DFT results

compound; theory; remark; result
ZnSe0.6875Te0.3125/Zn0.9375Cd0.0625Se on ZnSe0.6875Te0.3125(001); HSE06 + spin-orbit coupling; -; "conduction band offset of Zn0.9375Cd0.0625Se with respect to ZnSe0.6875Te0.3125 -0.162 eV; valence band offset of ZnSe0.6875Te0.3125 with respect to Zn0.9375Cd0.0625Se 0.393 eV; calculated band gap of ZnSe0.6875Te0.3125 1.869 eV; calculated band gap of Zn0.9375Cd0.0625Se 2.100 eV"
a-Al0.9Nb0.1O1.6/single-layer MoS2 interface; dielectric-dependent PBE0; "a learned potential made the glass; this method failed its lab check"; calculated dielectric film band gap (Eg) 6.923 eV